First-principles data

With vdW-DF3-opt1, we obtain for NaNCO (R-3) a cell volume per atom of 17.5 A^3/atom.